Computed values

At the r²SCAN+rVV10 level, the (010) surface of Mg3PdAu (Cmcm) (7.9 Å film) (remark: doubtful) shows a density of states within about 0.2 eV of the Fermi level of 0.268 states/eV per atom.

According to DFT-PBEsol, Fe2PdNi (I4/mmm) has a density of states within about 0.2 eV of the Fermi level of 0.608 states/eV per atom, a mean Fermi velocity of 4.582 10⁵ m/s, a spin polarisation near the Fermi level of -49.45 %, a shear modulus (Hill average) of 89.19 GPa, a Young's modulus (Hill average) of 233.6 GPa and an elastic constant C11 of 261.6 GPa.

At the DFT-r2SCAN level, a (10-10) slab of Hf₅In (P-62m, hexagonal) (d_slab = 18.8 Å) shows a density of states within about 0.2 eV of the Fermi level of 0.849 states/eV per atom.

At the HISS level, RuRhCo (I4mm, tetragonal) shows a density of states within about 0.2 eV of the Fermi level of 0.526 states/eV per atom and a spin polarisation near the Fermi level of 32.57 %.